Simulation summary

indium phosphide/In$_{0.6875}$Al$_{0.3125}$As$_{0.4375}$P$_{0.5625}$ heterostructure, coherently strained to (001)-oriented InP | HSE06+SOC | electron barrier from the first layer into the second: 0.216 eV | hole barrier from the first layer into the second: -0.091 eV | theoretical first layer's gap: 1.384 eV | theoretical second layer's gap: 1.509 eV
GaAsSb (Sb fraction 0.125)/gallium arsenide heterostructure, coherently strained to (001)-oriented GaAs | HSE06+SOC | electron barrier from the first layer into the second: 0.032 eV | hole barrier from the first layer into the second: 0.215 eV | theoretical first layer's gap: 1.057 eV | theoretical second layer's gap: 1.304 eV
indium phosphide/In$_{0.875}$Al$_{0.125}$As$_{0.1875}$P$_{0.8125}$ heterostructure, coherently strained to (001)-oriented InP | HSE06+SOC | electron barrier from the first layer into the second: 0.076 eV | hole barrier from the first layer into the second: -0.053 eV | theoretical first layer's gap: 1.384 eV | theoretical second layer's gap: 1.407 eV
AlGaAs (Al fraction 0.75)/GaAsP (P fraction 0.25) heterostructure, coherently strained to (001)-oriented GaAs | HSE06+SOC | electron barrier from the first layer into the second: -0.090 eV | hole barrier from the first layer into the second: -0.365 eV | theoretical first layer's gap: 1.961 eV | theoretical second layer's gap: 1.506 eV
InPSb (Sb fraction 0.375)/gallium antimonide heterostructure, coherently strained to (001)-oriented GaSb | HSE06+SOC | electron barrier from the first layer into the second: 0.439 eV | hole barrier from the first layer into the second: -0.381 eV | theoretical first layer's gap: 0.531 eV | theoretical second layer's gap: 0.589 eV
Ba0.5Pb0.5Hf0.25Sn0.75O3/Sr0.5Pb0.5ZrO3 on Ba0.5Pb0.5Hf0.25Sn0.75O3(001) | a dielectric-dependent hybrid+SOC (remark: this method failed a lab check: barrier for electrons) | electron barrier from the first layer into the second: 0.863 eV
gallium arsenide/ZnSeTe (Te fraction 0.1875) heterostructure, coherently strained to (110)-oriented GaAs | HSE06+SOC (remark: this method failed a lab check: barrier for electrons) | electron barrier from the first layer into the second: 0.150 eV
GaAsSb (Sb fraction 0.375)/In$_{0.25}$Al$_{0.1875}$Ga$_{0.5625}$As$_{0.6875}$Sb$_{0.3125}$ heterostructure, coherently strained to (001)-oriented InAs$_{0.0625}$P$_{0.9375}$ | HSE06+SOC | electron barrier from the first layer into the second: 0.037 eV | hole barrier from the first layer into the second: 0.161 eV | theoretical first layer's gap: 0.612 eV | theoretical second layer's gap: 0.809 eV